crystal	system	theory	remark	result
V_O with 2 added H near the a-Al2O3/a-InGaZnO4 interface	depth in a-Al2O3 = 0.6 Å, relative to interface 1	DFT-r2SCAN	one site in one model; one charge is only metastable; the passivant doesn't stay bonded at the defect; the same calculation in HSE06 missed its lab check	transition level above valence band of amorphous InGaZnO4 (+4/+2) 1.82 eV
V_O defect in the interface region of a-SiO2 on a-InGaZnO4, interface model 2	depth in a-InGaZnO4 = 2.1 Å, relative to interface 2	TASK	one site in one model; one charge is only metastable; a lower structure may be missing; the same calculation in HSE06 missed its lab check	transition level above valence band of amorphous InGaZnO4 (+2/+1) 3.75 eV